DFT results

Within r2SCAN ΔSCF on r2SCAN+rVV10 geometries, an O atom (bonded to Mo, and to Ga of the surface) of intact adsorbed MoO2Cl2 on pristine am-InGaZnO4 surface (surface coverage 0.86 nm⁻²) (remark: not checked against measurements; one small patch, and a learned potential made the glass; partly dissociated, with a bond stretched by over 18%; at best metastable, as a reacted form is lower; less sure, as electrons probably drifted into a level that the hole pulls down) is found to have an O 1s BE shift (reference: O attached to Mo in MoO2Cl2 vapor) of -1.21 eV and a final-state term of ΔBE(O 1s) vs. gas-phase MoO2Cl2 (reference O bonded to Mo) of -1.51 eV.